DFT results

| Formula | Space group | Case | Method | Remark | Result |
|---|---|---|---|---|---|
| tetragonal YOCl | P4/nmm | (100) surface, 7.7 Å film | LDA | - | calculated minimum direct energy gap 4.583 eV |
| (110) SrAg₃Ga₂ surface | #12 | 8.2 Å thin film | HSE06 | - | WF 3.23 eV |
| La3SO3 | R-3 | - | HSE06 | - | calculated band gap E_g 0.90 eV |
| (001) Au₆Sn₂Bi surface | #15 | 14.0 Å thin film | HSE06 | - | calculated band gap E_g 0.00 eV |
| Y₃NiGa₃Si₂ | #157 | neutral antisite Si on the Ga sublattice (Si(Ga)), 27-atom host supercell | PBEsol | - | N(E) within ~0.4 eV of E_F 0.430 states/eV per atom |
| Pt5Al | P-62m | (10-10) surface, 12.4 Å film | HSE06 | - | N(E) within ~0.2 eV of E_F 0.594 states/eV per atom |
| Ge₂Bi₂S₂Te₃ | #160 | neutral vacant Te site (Va(Te)) (next to 3 Ge), 36-atom host supercell, chemical potentials taken from the elemental phases | LDA | doubtful: it includes the strain energy of another functional's geometry | defect formation enthalpy ΔH_f 2.41 eV |
| HfNb2V3N6 | P3m1 | neutral Hf vacancy, 48-atom cell, from the pure elements | r2SCAN+SOC | - | defect formation enthalpy ΔH_f 1.22 eV |
| ZrV₂Ga₄ | #139 | Ta dopant on a Zr site (Ta(Zr)), 1/4 substitution | HLE17 | - | N(E) within ~0.4 eV of E_F 0.571 states/eV per atom |
| Ru4IrNi2 | P3m1 | - | HSE06 | - | N(E) within ~0.4 eV of E_F 0.692 states/eV per atom |
| Ba₂AgIn₇ | #21 | - | r2SCAN | - | length of lattice vector a 6.955 Å; b-axis lattice constant 6.978 Å; lattice constant c 12.08 Å |
| SrEuAu₂Zn₄Ge₂ | #38 | - | r2SCAN | - | volume per atom 20.1 Å^3/atom |